Computed values

We ran LDA on Hf3ZrC2N2 [P4mm] (remark: doubtful) and found that its density of states N(E) averaged over approximately E_F ± 0.4 eV is 0.186 states/eV per atom.
We ran GGA-PBEsol on a (10-10) film of Hf2Co3Ge (about 9 Å thick (on the ordered crystal's own axes), with Mn for the outermost Co) and found that its mean nearest-neighbour distance is 2.480 Å, its height difference Δz between the highest and lowest atoms is 7.508 Å and its distance from a substituted site to the nearest host atom in the film is 2.513 Å.
We ran PBEsol+DMFT on neutral O in an interstitial position (Oᵢ) in MoPd₂ [I4/mmm] (27 atoms/cell) and found that its largest persistent d-electron local moment in the paramagnet is 0.154 μB and its maximum short-time (τ = 0) d-shell moment is 1.809 μB.
We ran vdW-DF on a (101) slab of MoSi2-type Au₂Al (t_film = 9.3 Å) (remark: doubtful: it includes the strain energy of another functional's geometry) and found that its surface energy per unit area is 0.97 J m⁻².
When a (001) slab of MgS₂ [Pa3̄] (t_film = 6.1 Å) is calculated with HSE, the theoretical energy gap is 3.52 eV.
We ran GAM on a substitutional Zr impurity at the La site (Zr_{La}) in Mg₆La₂Si₃ [P31m] (1-in-12 replacement) and found that its density of states N(E) averaged over approximately E_F ± 0.4 eV is 0.321 states/eV per atom.
When the (11-20) surface of SrMgZn2 [R-3m] (6.9 Å film) is calculated with TASK, the density of states N(E) averaged over approximately E_F ± 0.2 eV is 0.608 states/eV per atom.
We ran PET-OMat-S (machine-learned potential) on a neutral C interstitial in VTiCN [R3m] (32-atom cell, from the pure elements) and found that its formation energy is 3.72 eV.
We ran LDA on a (010) slab of CaAs₂ [Pnma] (t_film = 9.4 Å) and found that its theoretical energy gap is 0.75 eV.
When a neutral Co-on-Sn antisite in MnCo2Sn [P4/mmm] (32-atom cell, from the pure elements) is calculated with mBEEF (remark: doubtful: it includes the strain energy of another functional's geometry), the formation energy is 0.17 eV.
When a neutral Sc vacancy (V_{Sc}) (next to 2 Ir) in Sc₂IrPtIn₄ [Amm2] (24 atoms/cell) is calculated with LDA, the density of states N(E) averaged over approximately E_F ± 0.4 eV is 0.515 states/eV per atom.
We ran GW (G0W0@r2SCAN) on a neutral As-on-Mg antisite defect (As_{Mg}) (site 1 of 3) in CsMg₃CdAs₃ [Pmm2] (32 atoms/cell) and found that its theoretical E_gap (HOMO-LUMO) is 0.408 eV.
When KNbO₃ [Fd3̄m] is calculated with r²SCAN, the unit cell dimension a is 10.59 Å.
When a (101̄1) slab of Mo₃N₂ [R3̄c] (t_film = 8.3 Å) is calculated with HSE, the theoretical energy gap is 0.00 eV.
When a substitutional W impurity at the Zr site (W_{Zr}) (site 2 of 2) in Zr₄NbC₅ [I4/mmm] (25% W substitution) is calculated with LDA, the density of states N(E) averaged over approximately E_F ± 0.4 eV is 0.321 states/eV per atom.
When a (100) slab of EuAu₂Ge₂ [I4/mmm] (t_film = 8.8 Å) is calculated with r²SCAN, the spin polarisation near the Fermi level is 55.40 % and the largest local spin magnetic moment μ_spin is 6.546 μB.
When a (100) slab of NiSiSe [Pca2₁] (t_film = 8.5 Å) is calculated with r²SCAN, the surface energy per unit area is 0.79 J m⁻².
We ran HISS on a neutral Ca vacancy (V_{Ca}) (14-fold site) in Ca₃Pd₂Sn₃ [P1̄] (32 atoms/cell) (remark: doubtful: the average over energy may be far from the value at the Fermi level itself, and can even change the other way) and found that its density of states N(E) averaged over approximately E_F ± 0.4 eV is 0.355 states/eV per atom.
When a (110) slab of ordered Hf₀.₈Zr₀.₂C [I4/mmm] (t_film = 4.6 Å) is calculated with HSE, the density of states N(E) averaged over approximately E_F ± 0.2 eV is 0.050 states/eV per atom.
We ran optPBE-vdW on a freestanding sheet of NiO₂ [P6₃mc] (3L) and found that its cleavage energy is 0.39 J m⁻².
We ran r²SCAN on a neutral vanadium vacancy (Vac_{V}) in Ta₅VC₃ [P3m1] (36 atoms/cell) and found that its density of states N(E) averaged over approximately E_F ± 0.4 eV is 0.345 states/eV per atom.
We ran r²SCAN on a neutral Co vacancy in ZrCoC [P-62m] (27-atom cell) and found that its average outward displacement of the defect's nearest neighbors is -0.003 Å and its maximum displacement of a host atom from its unrelaxed position is 0.239 Å.
We ran r2SCAN+SOC on a neutral Rh-on-Au antisite defect (Rh_{Au}) (14-fold site) in Ca₄RhAu₃ [R3̄m] (32 atoms/cell) and found that its density of states N(E) averaged over approximately E_F ± 0.4 eV is 0.432 states/eV per atom.
We ran HSE12s on a film with its surfaces parallel to the (101̄0) planes of Hf₂Si (around 12 Å in thickness) and found that its work function Φ is 3.90 eV.
We ran r²SCAN on VRu₂Zn [Immm] and found that its unit cell dimension a is 4.217 Å, its b-axis lattice constant is 4.216 Å, its unit cell dimension c is 5.959 Å, its calculated density is 9.983 g/cm3, its mean nearest-neighbour distance is 2.581 Å and its V–neighbour distance averaged over the 8 closest atoms is 2.581 Å.
When the (001) surface of La2Sb [Pnma] (10.5 Å film) is calculated with GGA-PBEsol, the work function Φ is 2.84 eV.
When a substitutional Nb impurity at the Ge site (Nb_{Ge}) in MgGeP₂ [I4̄2d] (1-in-8 replacement) is calculated with r²SCAN, the ΔE_sub is 0.13 eV.
When a (100) slab of TiTa₂Ge₂ [P4/mbm] (t_film = 10.1 Å) is calculated with HSEsol (remark: doubtful: it includes the strain energy of another functional's geometry), the surface energy per unit area is 2.87 J m⁻².
We ran r2SCAN+D3(BJ) on a sheet of Ga2SeS [P2/m] (1 layer) and found that its cleavage energy is 0.27 J m⁻².
When a substitutional N impurity at the C site (N_{C}) (site 3 of 3) in Hf₄NbC₅ [R3̄m] (1-in-20 replacement) is calculated with mBEEF, the density of states N(E) averaged over approximately E_F ± 0.4 eV is 0.199 states/eV per atom.
We ran r²SCAN on a neutral Sn vacancy (V_{Sn}) in ScZrSnC [P3̄m1] (32-site supercell, all Δμ = 0 relative to the elemental phases) and found that its formation energy is 2.05 eV.
When WFe₅Al₄ [P4/mmm] is calculated with PBEsol+DMFT, the largest persistent d-electron local moment in the paramagnet is 0.720 μB, the maximum short-time (τ = 0) d-shell moment is 1.781 μB and the quasiparticle mass enhancement is 1.645.